| Formula | Theory | Remark | Result |
|---|---|---|---|
| InN(101̄0) grown on TaVO₅(100) | r2SCAN+rVV10 with HSE06 band edges | - | valence band offset of InN with respect to TaVO₅ 2.79 eV; conduction band offset of InN with respect to TaVO₅ -0.0224 eV |
| PrNbO₄(110) grown on Li₃Sb(100) | r2SCAN+rVV10 with HSE06 band edges | 4f levels left out | valence band offset of PrNbO₄ with respect to Li₃Sb -4.35 eV; conduction band offset of PrNbO₄ with respect to Li₃Sb -0.145 eV |
| GaP(110) grown on ZnSe(110) | r2SCAN+rVV10 with HSE06 band edges | - | valence band offset of GaP with respect to ZnSe 0.397 eV; conduction band offset of GaP with respect to ZnSe 0.268 eV |
| RbCl(110) grown on CdTe(110), coincidence cell 2 | r2SCAN+rVV10 with HSE06 band edges | - | valence band offset of RbCl with respect to CdTe -3.13 eV; conduction band offset of RbCl with respect to CdTe 1.87 eV |
| YNiSb(110) grown on SnO₂(110) | r2SCAN+rVV10 with HSE06 band edges | - | valence band offset of YNiSb with respect to SnO₂ 3.29 eV; conduction band offset of YNiSb with respect to SnO₂ 0.842 eV |
| AlGaN₂(100) [wurtzite (11-20)] grown on InGaN₂(010) [wurtzite (10-10)] | r2SCAN+rVV10 with HSE06 band edges | - | valence band offset of AlGaN₂ with respect to InGaN₂ -0.356 eV; conduction band offset of AlGaN₂ with respect to InGaN₂ 2.44 eV |
| Bi₂O₂Se(101) grown on MgF₂(110) | r2SCAN+rVV10 with HSE06 band edges | - | valence band offset of Bi₂O₂Se with respect to MgF₂ 5.08 eV; conduction band offset of Bi₂O₂Se with respect to MgF₂ -3.61 eV |
| GeSe(001) grown on GaP(110) | r2SCAN+rVV10 with HSE06 band edges | - | valence band offset of GeSe with respect to GaP 0.286 eV; conduction band offset of GeSe with respect to GaP -0.595 eV |